Calculated properties

ordered Ga0.5Al0.5N(11-20) in P3m1, #156, 4.7 Å thick / LDA / ⟨d_NN⟩: 1.830 angstrom / extent of the slab's atomic coordinates along the surface normal: 3.193 angstrom / smallest interatomic separation: 1.790 angstrom
hafnium niobium chromium nitride HfNbCrN3 in P3m1, #156 / MACE-MPA-0 (machine-learned potential) / ΔH_f: -1.08 eV atom⁻¹
titanium niobium carbide TiNbC2 in R-3m, #166 / GGA-PBE / average volume per atom: 10.7 Å³ per atom
Sn2HfGeN4 in Cm, #8, point defect Sb_Ge, 1 out of 4 / LDA (remark: doubtful: the moment doesn't fit the electron count, so bands are partly filled on this k-mesh) / M_tot per cell: 0.846 μB / largest single-site spin moment (m_max): 0.105 μB